First-principles data

Task: estimate the r²SCAN result for the zirconium diboride(11-20) surface (P6/mmm) (stepped AlB$_2$-type slab (15.8 Å thick, 5.49 × 7.10 Å lateral cell), one of its two surfaces, B at 1.58 Å depth below the top atom).
Answer: partial charge from Bader analysis -0.83 e and shortest B-B interatomic distance 1.805 Å

Task: estimate the r²SCAN result for the aluminum nitride(01-12) surface (P6$_3$mc) (wurtzite, 18.3 Å thick slab, stepped cleavage in a 6.21 × 7.96 Å surface cell with a 67° cell angle, Al atom 1.27 Å beneath the topmost atom of one of the two surfaces) (remark: may depend on the slab's thickness).
Answer: partial charge from Bader analysis 2.37 e and nearest Al–N separation 1.756 Å